Simulation summary

compound, symmetry, case, method, result
Al₂As₃Ga₂P, #42, +1.5% biaxial (001) strain at constant perpendicular cell length, PET-OMat-S (machine-learned potential), "energy relative to the unstrained cell 4.836 meV/atom; mean in-plane stress, positive in tension 2.164 GPa"
Br₆CdLi₂Sn, #146, biaxially strained by -1.5% in the (10-10) plane, MACE-MPA-0 (machine-learned potential), "energy relative to the unstrained cell 1.495 meV/atom; mean in-plane stress, positive in tension -0.561 GPa"
Sn2O3, P21/c, -0.75% biaxial strain in the (001) plane, r2SCAN meta-GGA, "energy relative to the unstrained cell 1.092 meV/atom; mean in-plane stress, positive in tension -1.665 GPa"
CsO (caesium peroxide), #64, uniaxially strained by +0.75% along [010], DFT (PBEsol), "energy relative to the unstrained cell 0.137 meV/atom; uniaxial stress, positive in tension 0.230 GPa"
ordered HgSe₀.₇₅Te₀.₂₅, #160, biaxially strained by +1.2% in the (11-20) plane, DFT (PBEsol), "energy relative to the unstrained cell 1.826 meV/atom; mean in-plane stress, positive in tension 0.840 GPa"
Al₂As₂GaSb, #44, biaxially strained by +2.4% in the (010) plane, DFT-LDA, "energy relative to the unstrained cell 11.54 meV/atom; mean in-plane stress, positive in tension 3.242 GPa"
CaHgO2, R-3m, "+4.5% uniaxial strain along [11-20], other dimensions held", PET-OMAD-S (machine-learned potential), "energy relative to the unstrained cell 9.614 meV/atom; uniaxial stress, positive in tension 3.877 GPa"
Hg2Cd3S4Se, R3m, +1% biaxial strain in the (0001) plane, PET-OMat-S (machine-learned potential), "energy relative to the unstrained cell 1.496 meV/atom; mean in-plane stress, positive in tension 0.866 GPa"